DFT results

## hexagonal La2O3 in P-3m1, trigonal, substitutional scandium impurity at the lanthanum site, charge -1, spin 1/2, about Cs symmetry, nucleus: La with 7 O at 2.36 to 2.84 Å, 5.34 Å from the atom with the most spin
r2SCAN on HSE06 geometries results
remark: hardly checked against measurements for such a metal; the cell is far too small for this state; the orbital term is left out, and may be large; the isotropic part lacks core polarization
A_iso(¹³⁹La): -8.34 MHz
¹³⁹La dipolar hyperfine term A_dip (A∥ = A_iso + 2A_dip): 3.59 MHz